## splitting of the silicon–oxygen bond in SiF3-OB(OH)3⁻, a molecular model of borosilicate glass, on reaction with H3PO4 in water, 3 further explicit waters, etchant at 1 mol/L, associative path
ωB97M-V/SMD//B3LYP-D4 results
remark: this method missed its lab check; the change with temperature is unreliable
activation free energy at 80 °C (largest rise from the reactants or any earlier minimum): 39.3 kJ/mol
decadic logarithm of the Eyring–Polanyi rate per bond in s⁻¹ at 80 °C with etchant at 1 mol dm⁻³: 7.1
activation free energy at 160 °C (largest rise from the reactants or any earlier minimum): 59.1 kJ/mol
decadic logarithm of the Eyring–Polanyi rate per bond in s⁻¹ at 160 °C with etchant at 1 mol dm⁻³: 5.8

## β-Si3N4(0001) surface terminated with 6.0 Si-H and 6.0 NH groups per nm², reaction Si-H* + RuO4 → Si-(RuO4·H)*, 1.50 nm² cell
optB88-vdW//r²SCAN+rVV10 results
remark: r2SCAN+rVV10 missed its lab check on barriers
saddle-point energy relative to the isolated reactants: -0.25 eV

## amorphous Ga2O3, O atom (of a hydroxyl; neighbours Ga at 1.95 Å (which has 5 O), Ga at 1.96 Å (5 O); H at 0.975 Å; 0.98 Å from the defect) at interstitial H (charge +1; as a hydroxyl; nearest metals Ga at 2.3 Å, Ga at 2.4 Å, Ga at 2.5 Å, Ga at 2.7 Å and Ga at 3.1 Å)
LAK on r²SCAN geometries results
remark: such values missed their lab check; a learned potential made the glass
¹⁷O C_Q: -5.96 MHz
quadrupolar asymmetry parameter η_Q: 0.68

## model native oxide of Mo: a-MoO3, 4.1 OH nm⁻², inhibitor layer of 3-hexyne (bound by hexyne + H* → C6H11*), 1.46 nm² cell
rev-vdW-DF2//r²SCAN+rVV10 results
remark: r2SCAN+rVV10 missed its lab check on layers' densities and losses; one patch of a glass that a learned potential made
differential adsorption reaction energy per molecule, 0 → 0.7 molecules/nm² (negative = exothermic): -1.86 eV
differential adsorption reaction energy per molecule, 0.7 → 1.4 molecules/nm² (negative = exothermic): -1.57 eV
differential adsorption reaction energy per molecule, 1.4 → 2 molecules/nm² (negative = exothermic): -1.63 eV
differential adsorption reaction energy per molecule, 2 → 2.7 molecules/nm² (negative = exothermic): -1.53 eV
differential adsorption reaction energy per molecule, 2.7 → 3.4 molecules/nm² (negative = exothermic): -0.74 eV

## perovskite CaSnO3, stress-free, space group Pnma
r²SCAN+rVV10 results
remark: not checked against measurements
shortest pseudocubic lattice constant: 3.936 Å
middle pseudocubic lattice constant: 3.949 Å
longest pseudocubic lattice constant: 3.949 Å
cell volume per formula unit: 61.37 Å3
max. displacement from ideal site: 0.62 angstrom

## cubic Al3Sc [Pm-3m], V_Al–S complex
PBEsol on rescaled r²SCAN geometries results
remark: not checked against measurements
log₁₀(N_vac/N_host) for a trapped S fraction of 0.5 at T = 100 °C: -42.8
log₁₀(N_vac/N_host) for a trapped S fraction of 0.5 at T = 400 °C: -23.9
log₁₀(N_vac/N_host) for a trapped S fraction of 0.5 at T = 800 °C: -15.1

## the gas-phase dissociative electron attachment e⁻ + SnMe(NMe2)2 → Sn(NMe2)2⁻ + CH3
B2GP-PLYP-D3(BJ)//ωB97X-D3(BJ) results
remark: not checked against measurements
thermochemical threshold at 0 K: 0.44 eV

## gaseous SnMe(OMe)2, name: dimethoxo(methyl)tin
r²SCAN-D4//ωB97X-D3(BJ) results
remark: not checked against measurements
vertical ionization energy: 7.75 eV
ionization energy (adiabatic): 7.09 eV
vertical electron affinity (VEA): 1.60 eV
electron affinity (adiabatic): 2.31 eV
vertical photodetachment energy of the anion: 2.71 eV

## SiMe3F adsorbed on hydroxylated α-Al2O3(0001), with 15.3 bridging OH per nm², coverage 0.73 per nm², intact
r²SCAN+rVV10 results
surface distortion energy: 0.04 eV
adsorbate strain energy (distortion/interaction analysis): 0.02 eV
ΔE_int of the deformed adsorbate and slab: -0.58 eV
nonlocal dispersion contribution to the adsorption energy: -0.27 eV

## a-InZnO (In:Zn = 5:1), O atom (bonded to 4 In; 3.19 Å from the defect) at interstitial H (charge -1; as a hydroxyl; nearest metals In at 2.5 Å, In at 2.6 Å, In at 2.6 Å, In at 2.7 Å and In at 3.0 Å)
r²SCAN results
remark: such values missed their lab check; a learned potential made the glass; it may ionize in a larger cell; metals trap two of the electrons, and in HSE06 such forms are almost never as stable as charge +1; includes a lasting rearrangement of the glass
¹⁷O C_Q: 2.53 MHz
quadrupolar asymmetry parameter η_Q: 0.56

## HfCl4 adsorbed on amorphous SiO2 with 4.1 F per nm², coverage 0.69 per nm², intact
CCSD(T)-corrected RPA+rSE//r²SCAN+rVV10 results
remark: not checked against measurements; one small patch, and a learned potential made the glass; the surface is metastable, as it has a lower form
E_ads (negative for stable adsorption): -0.54 eV

## amorphous In-Ga-Zn oxide (In:Ga:Zn = 1:3:6), O atom (neighbours Ga at 1.83 Å (which has 4 O), Zn at 1.85 Å (3 O), Zn at 1.94 Å (3 O); 2.5 Å from the defect) at an O vacancy holding one H (charge +1; as H on metal; the missing O was bonded to 2 Ga and 1 Zn; nearest metals Ga at 1.8 Å, Zn at 2.3 Å, Ga at 2.3 Å, Zn at 3.1 Å and Ga at 3.1 Å)
r²SCAN results
remark: not checked against measurements; a learned potential made the glass; without the cell's charged background, about 0.2 eV higher per unit of positive charge; with the core hole its sign may differ
O 1s binding energy shift in the initial-state approximation, relative to the O mean in the pristine film: 0.20 eV
initial-state O 1s core-level binding energy shift relative to the same atom in the defect-free structure: 0.46 eV

## a free-standing (011) film of 8 cation layers cut from polar orthorhombic (Pca21) ZrO2, polar axis c, with 3 HCl taken up on each face per 38 Å² cell
one-shot HSE06 on r²SCAN+rVV10 orbitals and geometries results
remark: not checked against measurements; includes the effect of the field from its faces' net charge; it may have no barrier to the lower form; rough, as the bare film leaves this phase; only metastable
E_ads per HCl on the clean slab (negative if exothermic): -0.872 eV

## rhenium atom replacing tungsten next to a missing selenium atom in a free-standing 2H-WSe2 monolayer
rev-vdW-DF2 results
remark: not checked against measurements
pair binding energy (positive = bound) for neutral pair from neutral constituents: 0.69 eV

## the gas-phase dissociative electron attachment e⁻ + Si(allyl)(OMe)3 → Si(OMe)3 + allyl⁻
ωB97M-V//ωB97X-D3(BJ) results
remark: not checked against measurements
thermochemical threshold at 0 K: 3.04 eV

## tetragonal (P42/nmc) ZrO2 with Ce on 6.25% of the cation sites, clamped to the polar phase's (001) plane at -2% biaxial strain, in its own lowest orientation, one quasi-random Zr30Ce2O64 cell
r²SCAN+rVV10 results
effective coordination number of cerium: 7.7
mean bond distance of Ce to its bonded neighbours: 2.282 angstrom
effective coordination number of zirconium: 6.9
mean bond distance of Zr to its bonded neighbours: 2.153 angstrom
effective coordination number of oxygen: 3.5
mean bond distance of O to its bonded neighbours: 2.160 angstrom

## orthorhombic Mo2C [Pbcn], Cu dissolved, rich limits set by the pure elements or spontaneous vacancies, ignoring other compounds
optB86b-vdW on r²SCAN geometries results
remark: not checked against measurements
Q_int (equilibrium, Mo-rich, from the most stable site): 3.57 eV
Q_int (equilibrium, C-rich, from the most stable site): 3.85 eV

## single Mg atom on unsupported graphene with a 5-7-7-5 Stone-Wales defect
HSE06+rVV10 on r²SCAN+rVV10 geometries results
remark: not checked against measurements
through-sheet diffusion barrier from where the atom lands: 5.40 eV

## DEA reaction of an isolated B(OH) molecule yielding B⁻ and neutral OH
PBE0-D3(BJ)//ωB97X-D3(BJ) results
remark: not checked against measurements
thermochemical threshold at 0 K: 6.20 eV

## otherwise H-covered Si(001)-2×1, reaction GeH3* + H* → GeH2* + H2(g) (elimination from an adsorbed fragment; the group's H leaves with the other site's H) at the two atoms of one dimer (Ge-GeH3 and Ge-H), 2.36 nm² cell
HSE06-D3(BJ)//r²SCAN+rVV10 results
remark: not checked against measurements; may be too high, as the path was followed without spin; the path's product lies well above the lowest
energy barrier of the reverse surface reaction, from adsorbed products: 0.05 eV
energetic span δE, max(E_j − E_i) with state j after state i, desorption included: 2.24 eV

## the gas-phase dissociative electron attachment e⁻ + CoCp(CO)2 → Co(CO)2⁻ + Cp
PBE0-D3(BJ)//ωB97X-D3(BJ) results
remark: not checked against measurements; the double hybrid and the other functionals disagree; a ground state's spin is unsure
thermochemical threshold at 0 K: 2.50 eV

## gaseous ScCp3, name: tris(cyclopentadienyl)scandium
ωB97M-V without VV10//ωB97X-D3(BJ) results
dipole moment: 0.01 D

## aqueous cleavage of the Si-F bond of Si(SiH3)3-F (a cluster model of silicon after a halogen's etch) by water (helped by F⁻), 3 further explicit waters, etchant at 1 mol/L, an alternative to the lowest path found, direct path with no adduct
PBE0-D3(BJ)/SMD//B3LYP-D4 results
remark: this method missed its lab check
activation free energy at 25 °C (largest rise from the reactants or any earlier minimum): 59.0 kJ/mol

## hexagonal SiC [P63mc], interstitial H at the Si core of the Frank partial of vacancy type, 4H polytype, Burgers vector 1/4[0001], line along ⟨11-20⟩, fault plane (0001), lowest core structure found, one defect per 12.3 Å of line
r²SCAN results
remark: this method missed its lab check in Si
binding energy to the dislocation (positive = attractive) at a Fermi level 0.57 eV above the VBM: 1.85 eV
binding energy to the dislocation (positive = attractive) at a Fermi level 1.74 eV above the VBM: 1.86 eV